First-principles data

Compound	Space group	Theory	E<sub>form</sub> [eV per atom]
BeHgCdO<sub>3</sub>	Imm2	r2SCAN meta-GGA	-1.27